First-principles data

compound & space group & method & formation enthalpy [eV atom⁻¹] \\
\hline
9R-BaGeO3 & R-3m & r2SCAN meta-GGA & -2.41 \\
Ni$_9$Ir$_2$Cr & #123 & SevenNet-l3i5 (machine-learned potential) & 0.00 \\